DFT results

Sn_3 cluster on Mo(110) with a 1/2 ML (2×1) O overlayer in threefold hollows, lowest heaped or upright form | r²SCAN+rVV10 | shortest Sn-Sn distance within the cluster: 2.80 Å | shortest distance to a surface Mo atom: 2.76 Å | net Bader charge on the cluster: 0.29 e | net Hirshfeld spin moment on the cluster: 0.0 μB | adhesion energy against the free cluster frozen in this shape (positive if bound): 4.22 eV
added Zn atom in a-WO3, charge +2, mean over cells | DFT-r2SCAN (remark: a learned potential made the glass) | Bader charge of Zn (at the transition state of migration): 1.46 e | net spin moment (at the transition state of migration): 0.0 μB | distance from Zn to its nearest atom (at the transition state of migration): 1.88 Å | strain energy of the glass (at the transition state of migration): 2.23 eV
insertion channel of the gas-phase SiCl2 + Si(CH3)4 reaction leading to CH3Si(CH3)2SiCl2CH3 | PW6B95-D3(BJ)//ωB97X-D3(BJ) (remark: the same calculation in ωB97M-V missed its lab check on activation energies) | activation enthalpy at 298 K (from separated reactants, singlet path): 96.2 kJ/mol
Pd2Si (P-62m), Zr migration by the vacancy mechanism, on Pd's site, paired with a vacancy of Pd | RPBE on r²SCAN geometries (remark: the same calculation in r2SCAN missed its lab check; the whole cell distorts, so it may depend on the cell's size) | activation energy of diffusion at a fixed vacancy concentration: 1.19 eV
amorphous Ga-Zn oxide (Ga:Zn = 1:2), Ga atom (bonded to 4 O; 2.65 Å from the defect) at an O vacancy (charge +2; the missing O was bonded to 2 Ga and 2 Zn; nearest metals Zn at 2.1 Å, Ga at 2.5 Å, Ga at 2.6 Å, Ga at 2.6 Å and Zn at 2.7 Å) | DFT-r2SCAN (remark: such values missed their lab check; a learned potential made the glass) | quadrupole coupling C_Q of ⁷¹Ga: 23.4 MHz | field-gradient asymmetry η: 0.21
anatase TiO2 (#141), Ti-site vacancy (V_Ti), net spin 0 μB at charge -2 and 1 μB at charge -3, in a metastable form at charge -2 | DD-r²SCAN (remark: one charge is never the lowest (negative U)) | mass-weighted displacement ΔQ between the charge states (-2/-3): 5.18 amu^½ Å | largest displacement of an atom between the charge states (-2/-3): 1.06 Å
a-In–Ga–Zn–O with cation ratio In:Ga:Zn = 3:2:1, In atom (bonded to 5 O; to 6 O without the defect; 3.88 Å from the defect) at an O vacancy (charge +2; the missing O was bonded to 1 In, 1 Ga and 1 Zn; nearest metals Ga at 2.1 Å, Zn at 2.1 Å, In at 2.2 Å, Ga at 3.1 Å and Ga at 3.3 Å) | DFT-r2SCAN (remark: such values missed their lab check, which had only other elements; a learned potential made the glass) | quadrupole coupling C_Q of ¹¹⁵In: -115 MHz | field-gradient asymmetry η: 0.84
HfO2 (#29), Si–Sc defect pair (Si_Hf–Sc_Hf), charge -2, spin 1/2, about C1 symmetry | DFT-HSE06 (remark: the electron may be partly the host's own) | net spin on all the Hf atoms: 0.04 electrons | net spin on all the O atoms: 0.35 electrons | net spin on all the Sc atoms: 0.01 electrons | net spin on all the Si atoms: 0.60 electrons
reaction in which H2SO5 in water oxidizes the germanium–silicon bond of the SiGe model cluster GeH(OH)2-SiH3, 3 further explicit waters, etchant at 1 mol/L, its parts already together, multistep oxidation | PBE0-D3(BJ)/SMD//B3LYP-D4 (remark: this method missed its lab check) | Gibbs energy of the product complex relative to the separated reactants (25 °C): -441.2 kJ/mol
zinc-blende GaAs (#216), vacancy–Be defect pair (V_As–Be_Ga), charge -1, spin 1/2, about Cs symmetry | DFT-HSE06 (remark: this charge is never the stable one) | net spin on all the As atoms: 0.33 electrons | net spin on all the Be atoms: 0.00 electrons | net spin on all the Ga atoms: 0.66 electrons
a-InZnO (In:Zn = 1:5), In atom (bonded to 5 O; to 6 O without the defect; 2.50 Å from the defect) at an O vacancy holding one H (charge +1; as H on metal; the missing O was bonded to 2 In and 1 Zn; nearest metals Zn at 2.0 Å, In at 2.1 Å, In at 2.5 Å, Zn at 2.8 Å and Zn at 3.2 Å) | DFT-r2SCAN (remark: such values missed their lab check, which had only other elements; a learned potential made the glass) | quadrupole coupling C_Q of ¹¹⁵In: 213 MHz | field-gradient asymmetry η: 0.55
wurtzite AlN (P63mc), Y on Al's site next to interstitial H, charge -1, Cs symmetry, local vibrational mode: the highest of 3, mainly a stretch of Y-H | HSE06 at r²SCAN's lattice | harmonic wavenumber: 1762 cm-1